Crystal	Symmetry	Method	Electronic density of states at the Fermi level N(EF) [per eV per atom]
Bi₂ScTiZr₂	I4mm, No. 107	r2SCAN meta-GGA	0.82
BaScMgBi2	I-4m2	r2SCAN+rVV10	0.49
Bi₄InSr	Cmcm, No. 63	r2SCAN+rVV10	0.61
Au₉In₂Sr	R3̄m, No. 166	r2SCAN meta-GGA	0.31